According to PBEsol on HSE06 geometries, C on N's site next to Zr on Al's site in wurtzite AlN (P63mc) (charge -1, spin 1/2, about Cs symmetry, nucleus: Al with 4 N at 1.86 to 1.91 Å, 3.01 Å from the atom with the most spin) has a quadrupole coupling eQVzz/h of ²⁷Al of -2.20 MHz and a net spin on the atom (in its Voronoi cell) of 0.020 electrons.
According to PBEsol on HSE06 geometries, C on O's site next to La on Al's site in α-Al2O3 (R-3c) (charge -1, spin 1/2, about C1 symmetry, nucleus: Al with 5 O at 1.84 to 2.07 Å and 1 C at 1.91 Å, 1.91 Å from the atom with the most spin) has a quadrupole coupling eQVzz/h of ²⁷Al of -13.5 MHz and a net spin on the atom (in its Voronoi cell) of 0.011 electrons.